{"compound": "SnMoS2Se2", "space_group": "Pm, monoclinic", "system": "at a pressure of 2 GPa", "method": "r2SCAN+rVV10", "DOS near E_F (about ±0.2 eV) [states/eV per atom]": 0.307}
{"compound": "CaZrO3", "space_group": "P4/mbm, tetragonal", "method": "MACE-MPA-0 (machine-learned potential)", "remark": "without LO-TO splitting", "highest optical phonon frequency at Γ [cm-1]": 728}
{"compound": "In2Al3Ga3P6Sb2", "space_group": "Cm, monoclinic", "method": "vdW-DF2", "remark": "doubtful: it includes the strain energy of another functional's geometry", "ΔH_f [eV atom⁻¹]": -0.3}
{"compound": "Hf3Ga2", "space_group": "P4/mbm, tetragonal", "method": "PBEsol", "B_0 [GPa]": 131}